Computed values

crystal	system	method	remark	formation energy (against CH4(g), H2O(g) and H2(g)) [eV]
CH2CH2OH adsorbed on Ru(0001) precovered with 1.3 PhEt per nm²	1.59 nm² cell, PhEt: ethylbenzene	r2SCAN+rVV10//rev-vdW-DF2	the same calculation in rev-vdW-DF2 missed its lab check on clean surfaces	1.49